First-principles data

r²SCAN+U+rVV10 gives CoKI$_{3}$ [No. 194] a spacing between the uppermost valence band and the next one of like spin of 0.00 eV.
HSE06 predicts that CuNi$_{2}$Se$_{2}$O$_{6}$Cl$_{2}$ [No. 12] has a theoretical bandgap of 3.53 eV.